First-principles data

According to HSE06, NbS₄Se₂W₂ [R3m] has a theoretical least direct gap of 0.11 eV.
At the r²SCAN+U level, NaIn2VF6 [R-3m] shows a volume of 15.2 Å³ per atom.
According to r2SCAN, Li8Sb2Te [Immm] has a distance to the next valence band of 0.07 eV.
According to r2SCAN, Sr3PtIn3Ge2 [P-62m] has a colour CIELAB (L*) of 81, a colour CIELAB (a*) of -1, a colour CIELAB (b*) of 11 and a colour CIELAB (C*) of 11.